Computed values

rutile titanium(IV) oxide, Ti-site Fe (Fe_Ti); r2SCAN; local magnetic moment on the Fe atom in charge state +1, within its PAW sphere 2.45 μ_B; local magnetic moment on the Fe atom in charge state 0, within its PAW sphere 3.32 μ_B; local magnetic moment on the Fe atom in charge state -1, within its PAW sphere 4.08 μ_B; local magnetic moment on the Fe atom in charge state -2, within its PAW sphere 3.65 μ_B